First-principles data

YZrCo$_{6}$B$_{4}$ (space group P6/mmm) / GGA-PBE / theoretical bandgap 0.00 eV